oxygen vacancy in amorphous gallium–zinc oxide (Ga:Zn atomic ratio 1:2), sample-averaged; hybrid DFT (HSE06) (remark: a learned potential made the glass; not checked against measurements; the RPA puts such levels lower in energy); E_CBM − ε(+2/0), each charge state in its own ground-state site 0.14 eV
Ru(0001)-p(2×2)-O (θ = 1/4, hcp sites), N atom (in NH2; bonded to 2 H, and to 2 Ru of the surface) of the adsorbed product of the step NH3 → NH2* + H* (NH3 dissociates at a bond to H), θ = 0.99 nm⁻²; r2SCAN ΔSCF on r2SCAN+rVV10 geometries (remark: the product may have lower forms); N 1s core-electron binding energy (CEBE) from E_F on a scale anchored to one measured line 397.93 eV
gas-phase abstraction Ni(tmeda)Cl2 + CH3 → Ni(CH3N(CH3)CH2CHN(CH3)CH3)Cl2 + CH4, tmeda: tetramethylethylenediamine; ωB97M-V//ωB97X-D3(BJ) (remark: this method missed its lab check on activation energies; spin-contaminated); ΔH‡(298 K) relative to separated reactants on the doublet surface 42.7 kJ/mol
diamond (carbon), substitutional Cu, net charge: -1, unpaired electrons: 2, free-carrier scattering omitted; PBEsol (partly with r2SCAN force constants) + T-matrix and Boltzmann transport (remark: the same calculation in r2SCAN missed its lab check on dopants that give free carriers; leaves out scattering by the defect's spin or reorientation; rough, as its spin state depends on the k-points); lattice contribution to the thermal conductivity at 300 K with 1 × 10¹⁷ defects per cm³ 2270 W m⁻¹ K⁻¹; phonon thermal conductivity at 300 K and a defect density of 1 × 10¹⁸ cm⁻³ 2030 W m⁻¹ K⁻¹; lattice thermal conductivity κ_l (300 K, 1e19 defects/cm³) 1260 W m⁻¹ K⁻¹; phonon thermal conductivity at 300 K and a defect density of 1 × 10²⁰ cm⁻³ 407 W m⁻¹ K⁻¹
wurtzite gallium nitride in #186, substitutional Ge impurity at the N site, M_tot = 2 μ_B at q = +1, M_tot = 1 μ_B at q = 0; DFT (r2SCAN) (remark: from an extrapolated curve; such barriers missed their lab check, and real ones can be far lower); classical barrier for electron capture at charge state +1 (configuration-coordinate diagram) 0.52 eV; classical hole capture barrier at charge 0 from the configuration coordinate diagram 0.10 eV
β-Si3N4(0001) slab with 6.0 NH2 and 6.0 NH surface sites per nm², reaction N-SiH2Cl* + NH2 → N-SiHCl* + NH3 (hydrogen abstraction by a radical; following N-H* + SiH2Cl2 → N-SiH2Cl* + HCl; the grafted Si is bonded to one NH of the surface), slab area 1.50 nm² per cell; r2SCAN+rVV10 (remark: not checked against measurements); overall reaction energy ΔE (isolated reactants → isolated products) -0.81 eV; reaction energy ΔE_r before product desorption, referenced to the separated reactants -1.04 eV; desorption energy of the gas-phase product 0.23 eV
Me-amd/Al3Sc(111) (Al/Sc-terminated), 1.16 nm² cell, Me-amd: N,N'-dimethylacetamidinate; r2SCAN+rVV10//rev-vdW-DF2 (remark: not checked against measurements); adlayer energy of formation normalized per adsorbate, 0.9 adsorbates per nm², reference gases CH4, NH3 and H2 3.27 eV; adlayer energy of formation normalized per adsorbate, 1.7 adsorbates per nm², reference gases CH4, NH3 and H2 3.23 eV; adlayer energy of formation normalized per adsorbate, 2.6 adsorbates per nm², reference gases CH4, NH3 and H2 3.29 eV; adlayer energy of formation normalized per adsorbate, 3.4 adsorbates per nm², reference gases CH4, NH3 and H2 3.68 eV
W in place of one Mo atom in the top plane of the Mo(111) surface; RPBE on rescaled rev-vdW-DF2 geometries (remark: the same calculation in rev-vdW-DF2 missed its lab check on pure metals); W-for-Mo substitution energy vs. solid tungsten and molybdenum 0.43 eV; energy of the impurity at this site relative to the same kind of site 5.2 Å deep (negative means more stable here) 0.41 eV
clean TiN(100), reaction Ru(dmbd)(CO)3 → Ru(dmbd)(CO)2* + CO* (Ru(dmbd)(CO)3 = tricarbonyl(2,3-dimethylbutadiene)ruthenium) at a full inhibitor layer of trimethoxy(propyl)silane (bound by Si(nPr)(OMe)3 → SiC5H13O2* + CH3O*; 1.7 per nm²), supercell area 1.78 nm², p_gas = 10 Pa; transition-state theory on rev-vdW-DF2//r2SCAN+rVV10 (remark: not checked against measurements; an unconfirmed saddle; with estimated vibrations); log10 of the reverse rate constant in s⁻¹ at 250 °C 6.5
gaseous NiH(acac), name: (acetylacetonato)hydridonickel; PBE0-D3(BJ)//ωB97X-D3(BJ) (remark: not checked against measurements); ionization energy without geometry relaxation 8.63 eV; adiabatic IE 8.25 eV; E(neutral) − E(anion) with both at the neutral equilibrium geometry 0.71 eV; adiabatic electron affinity (AEA) 1.17 eV; VDE (anion) 1.45 eV
Ge(100)-(2×1)-H phase with all dimers doubly occupied as H–Ge–Ge–H, band of the rock of CH3 bonded to Si (mixed with the antisymmetric Si-C stretch of CH3 bonded to Si; the 3rd highest in wavenumber of 3 such; 3 modes per cell) at the reacting site after the step Ge-H* + SiMe3(NMe2) → Ge-SiMe3* + HNMe2, supercell cross-section 1.3 nm²; DFT (PBEsol) (remark: the product may have lower forms); mean harmonic wavenumber weighted by IR intensity 670 cm⁻¹
reaction Ta((CH3)3CN)(CH3NCH2)(N(CH3)2)2* → Ta((CH3)3CN)(N(CH3)2)2* + CH3NCH2* on Si-terminated TaSi2(10-12); RPBE//rev-vdW-DF2; intrinsic activation energy of the surface step, from the adsorbed reactant 1.13 eV
cluster of 5 Ag atoms on adsorbate-free Si(100) in the p(2×2) buckled-dimer reconstruction, minimum-energy surface-parallel geometry; r2SCAN+rVV10; minimum Ag–Ag distance within the cluster 2.74 Å; d_min to surface Si 2.55 Å; Q_Bader of the cluster 0.17 e; net spin magnetization of the cluster by Hirshfeld partitioning 0.0 μB; binding energy of the cluster to the surface, relative to the free cluster in the same frozen geometry (positive if bound) 9.42 eV
amorphous In-Zn oxide (In:Zn = 1:1), O atom (bonded to 1 In and 3 Zn; 2.93 Å from the defect) at an O vacancy holding one H (charge +1; as H on metal; the missing O was bonded to 1 In and 3 Zn; nearest metals Zn at 1.9 Å, In at 1.9 Å, Zn at 2.1 Å, Zn at 2.6 Å and Zn at 3.3 Å); DFT (r2SCAN) (remark: not checked against measurements; a learned potential made the glass; without the cell's charged background, about 0.2 eV higher per unit of positive charge; with the core hole its sign may differ); initial-state chemical shift of the O 1s binding energy from its mean in the defect-free film -0.06 eV; defect-induced initial-state shift in the O 1s binding energy of the same atom -0.12 eV
an O vacancy near the interface of amorphous SiO2 on amorphous InGaZnO4, 1.6 Å into the amorphous SiO2 from interface 1; HISS (remark: one site in one model; one charge is only metastable; a nearby site is lower; a lower state of another sort isn't counted; the same calculation in HSE06 missed its lab check); +2/+1 trap level above the valence band edge of amorphous InGaZnO4 5.76 eV
amorphous SiO2 surface with an OH density of 4.1 nm⁻², reaction O-H* + Ru(C6H6)(chd) → O-Ru(C6H6)(chd·H)* (Ru(C6H6)(chd) = (benzene)(1,3-cyclohexadiene)ruthenium) at a full inhibitor layer of acetic acid (bound by AcOH + OH* → C2H3O2* + H2O; 3.4 per nm²), less one molecule per cell,, simulation cell cross-section 1.45 nm²; optB88-vdW//r2SCAN+rVV10 (remark: not checked against measurements; a spectator ligand has slipped on or left its metal; one patch of a glass that a learned potential made; the slab has a lower form); reaction energy from the separated reactants to the adsorbed products -0.12 eV